DFT results

When Ge-substituted wurtzite Al0.67Sc0.33N (cation-site fraction 6.25%) with compensating cation vacancies (cation-site fraction 2.08%) (stress-free, one quasi-random Al28Sc16Ge3N48 cell, uniform polarization reversal through the layered hexagonal structure) is calculated with r²SCAN (remark: not checked against measurements), the polarization reversal barrier is 112.2 meV per formula unit, the energy difference between the reversed and initial states at fixed dopant positions is -1.3 meV per formula unit and the P_s along c (ΔP/2) is 109.4 μC cm⁻².

When a substitutional Mo impurity at the Sn site in tetragonal rutile O2Sn (charge +2, no free-carrier scattering, averaged over directions) is calculated with PBEsol (partly with r2SCAN force constants) + T-matrix and Boltzmann transport (remark: the same calculation in r2SCAN missed its lab check on dopants that give free carriers; the defect's scattering is probably a little low; the change in the bonds probably reaches beyond the atoms calculated), the lattice heat conductivity for 1 × 10¹⁷ defects per cubic centimetre at room temperature is 38.3 W m⁻¹ K⁻¹, the lattice component of the thermal conductivity at room temperature with 1 × 10¹⁸ defects per cm³ is 38.2 W m⁻¹ K⁻¹, the 300 K lattice thermal conductivity at a defect density of 1E19 cm-3 is 36.5 W m⁻¹ K⁻¹, the lattice thermal conductivity at room temperature for a defect concentration of 1 × 10²⁰ cm⁻³ is 27.4 W m⁻¹ K⁻¹ and the k_L (300 K, defect conc. 1e21 cm⁻³) is 12.6 W m⁻¹ K⁻¹.

We ran ωB97X-D3(BJ) on the transition state of the gas-phase abstraction Ni(EtCp)2 + H → Ni(cyclo[C(CH2CH2)CHCHCHCH])(EtCp) + H2 (doublet path) (remark: spin-contaminated) and found that its length of the breaking C–H bond is 1.40 Å, its Mayer bond order for the C-H bond being cleaved is 0.43, its forming H–H bond length is 0.93 Å and its forming H···H Mayer bond order is 0.56.

We ran r²SCAN on a free-standing 0.73 nm thick (111) film of Mo (Im-3m) (8 atomic layers, with 5.8 N atoms/nm² adsorbed in an ordered layer on the top face, 300 K, current along [10-1]) (remark: not checked against measurements) and found that its width-normalised ballistic conductance for a chemical potential shift of -0.2 eV is 5.64 G₀/nm, its width-normalised ballistic conductance for a chemical potential shift of -0.1 eV is 5.02 G₀/nm, its width-normalised ballistic conductance for a chemical potential shift of +0.1 eV is 3.56 G₀/nm and its width-normalised ballistic conductance for a chemical potential shift of +0.2 eV is 5.51 G₀/nm.